## dried amorphous SiO2 substrate with exposed, strained silicon sites and 1.4 × 10¹⁴ free OH groups per cm², C atom (in C9H24N3Zr; bonded to 3 H and N; C-N 1.45 Å) of reacted Zr(NEtMe)4 (split into C9H24N3Zr (on O and Si) and C3H8N (on Si)), areal coverage of 0.69 per square nanometer
HSE06 ΔSCF on r2SCAN+rVV10 geometries results
remark: its lab check passed, but had no case like this; one small patch, and a learned potential made the glass; the surface is metastable, as it has a lower form; other products may be lower
core-level C 1s binding energy (from the vacuum level of the adsorbate-free surface, calibrated to one measured line): 290.10 eV

## zinc-blende InP (F-43m), silicon substitutional on phosphorus (Si_P), spin magnetic moments of 1 and 0 μB in charge states 0 and -1, respectively
HSE06 results
remark: such energies were too low in their lab check
vertical emission energy if radiative (electron capture at charge 0): 0.99 eV
vertical photoionization energy (hole release from charge 0): 0.36 eV

## adsorbate-free α-Al2O3(0001) surface, reaction SiMe2(NMe2)2 → SiMe2(NMe2)* + NMe2* (dissociative adsorption), 1.37 nm² supercell
HSE06-D3(BJ)//r2SCAN+rVV10 results
remark: not checked against measurements
adsorption energy before reaction (negative if bound): -2.74 eV
reaction energy (from the separated reactants to the product): -2.81 eV
reaction energy (from the separated reactants to the product, at the best site found): -3.28 eV

## a-InGaZnO4 model prepared by cooling at 270 K/ps, O atom (bonded to 3 In and 1 Zn; 3.67 Å from the defect) at interstitial H (charge +1; as a hydroxyl; nearest metals In at 2.6 Å, In at 2.7 Å, In at 2.8 Å, Ga at 2.8 Å and Zn at 2.9 Å)
LAK on r2SCAN geometries results
remark: such values missed their lab check; a learned potential made the glass; includes a lasting rearrangement of the glass
quadrupole coupling C_Q of ¹⁷O: 1.39 MHz

## second transition state in the aqueous cleavage of the Si-Si bond of Si(SiH3)(OH)2-SiH3 (a cluster model of silicon) by water (helped by HF), 3 further explicit waters, etchant at 1 mol/L, direct path with no adduct; at this point: 2 H transfers
ωB97M-V/SMD//B3LYP-D4 results
intrinsic atomic orbital charge on the central Si: 1.51 e
intrinsic atomic orbital charge on the leaving Si: -0.02 e

## the reaction SiFCH3* → CH3* + SiF* on Si-terminated CoSi2(111)
RPBE//rev-vdW-DF2 results
activation barrier from the adsorbed reactant: 1.44 eV

## polar o-Hf0.5Zr0.5O2 with 6.25% of the cations replaced by Sc and 1.56% of the O sites left vacant as compensation, coherently strained (001) film, -1% biaxial, disorder represented by one Hf15Zr15Sc2O63 quasirandom cell, single ferroelectric domain, 1-axis long, 3-axis parallel to the fluorite-referenced polarization
r2SCAN+rVV10 results
remark: not checked against measurements
piezoelectric constant e33: -1.02 C/m²
piezoelectric constant e31: -0.90 C/m²
piezoelectric constant e32: -1.51 C/m²
piezoelectric constant e15: -0.09 C/m²
piezoelectric constant e24: 0.74 C/m²

## H interstitial in amorphous In-Ga-Zn-O (In:Ga:Zn = 2:2:1), charge: +1, geometry: hydroxyl, O–Ga: 1.82 Å, O–In: 2.13 Å, H to next O: 1.49 Å
r2SCAN results
remark: a learned potential made the glass; this method's wavenumbers just missed their lab check
harmonic O-H stretch wavenumber: 2751 cm-1
O-H bond length: 1.010 Å
Bader charge of H: 0.62 e